compound  case  functional  remark  result
a-Al<sub>2</sub>O<sub>3</sub> (7.2 OH/nm²)  surface O atom (bonded to H and Al, and to Al of the adsorbate; 0.1 Å below the adsorbate-free surface's top heavy atom) beside intact adsorbed AlMe2Cl, coverage 0.90 per nm²  r2SCAN on r2SCAN+rVV10 geometries  one small patch, and a learned potential made the glass; the surface is metastable, as it has a lower form; a bond of the surface opens  ground-state partial charge on O from Bader analysis -1.53 e; Bader charge on O in the core-hole state, including the charge of the hole -1.05 e
hydroxylated (-111) surface of monoclinic HfO<sub>2</sub> with 2.3 terminal and 2.3 bridging OH groups per nm²  O atom (in C12H27HfO3; bonded to C and Hf, and to Hf of the surface; one of 2 alike) of the adsorbed product of the step O-H* + Hf(OtBu)4 → O-Hf(OtBu)3* + tBuOH, coverage 0.76 per nm²  r2SCAN on r2SCAN+rVV10 geometries  the product may have lower forms  ground-state partial charge on O from Bader analysis -1.23 e; Bader charge on O in the core-hole state, including the charge of the hole -0.73 e; change in adsorbate Bader electron population from the ground state to the core-hole state (overestimates electron transfer) 0.19; range (max − min) of O 1s shifts over like atoms in the initial-state approximation 0.16 eV
α-quartz SiO<sub>2</sub>  phosphorus–vacancy defect pair (P<sub>Si</sub>–v<sub>Si</sub>), charge -3, atom: O with 1 P at 1.46 Å, 1.5 Å from the defect  r2SCAN  -  ground-state q<sub>Bader</sub>(O) -1.45 e; change in O Bader charge relative to the perfect crystal 0.17 e
bare amorphous InGaZnO4  surface O atom (bonded to Ga, Zn and In, and to Al of the adsorbate; 1.7 Å below the adsorbate-free surface's top heavy atom) beside intact adsorbed AlCl3, coverage 0.86 per nm²  r2SCAN on r2SCAN+rVV10 geometries  one small patch, and a learned potential made the glass  ground-state partial charge on O from Bader analysis -1.42 e; Bader charge on O in the core-hole state, including the charge of the hole -0.87 e
ZnO  hydrogen–hydrogen defect pair (H<sub>i</sub>–H<sub>i</sub>), charge 0, atom: O with 4 Zn at 1.96 to 2.01 Å, 2.2 Å from the defect  r2SCAN  -  ground-state q<sub>Bader</sub>(O) -1.27 e; change in O Bader charge relative to the perfect crystal 0.00 e